DFT results

single O2 molecule in an interstitial position in amorphous InGaZnO4, site bordering a void, geometry at charge 0: spin-triplet O2, both O atoms without metal bonds; DFT-HSE06 (remark: a learned potential made the glass; not checked against measurements, and a related check on crystals missed; one site in one model; includes a lasting rearrangement of the glass); effective U parameter (correlation energy) -0.02 eV
a Si vacancy near the interface of SiO2 on 4H-SiC(11-20), 5.3 Å into the 4H-SiC from interface 2, at a site bonded to 4 C; HISS (remark: one site in one model; the defect moves or rebonds away from this site; the same calculation in HSE06 missed its lab check); U_eff = E(q+1) + E(q−1) − 2E(q) at q = +1 0.87 eV; U_eff = E(q+1) + E(q−1) − 2E(q) at q = 0 -0.37 eV; U_eff = E(q+1) + E(q−1) − 2E(q) at q = -1 0.91 eV